Computed values

CaPtIn6 (P4/mmm) was studied in r²SCAN, where its bulk modulus equals 59 GPa.
Sr9In3N2 (P-3m1) was studied in r²SCAN, where its bulk modulus equals 29 GPa.